According to PBE+D3(BJ), TaMo3S8 [Imm2, #44] (uniaxial strain ∥ [001]: +0.5%) has a calculated band gap of 0.00 eV.